Simulation summary

DFT-PBEsol gives Al₄Sb₃P in P4̄3m, no. 215 (+3% axial strain in the [111] direction) (remark: doubtful) an εs of 13.4.